{"formula": "Ba5Bi2O2", "sg": "P4/mmm", "case": "neutral interstitial hydrogen, 36-atom supercell", "xc": "HSE06 hybrid DFT", "remark": "doubtful", "calculated widest gap near the Fermi level [eV]": 0.664}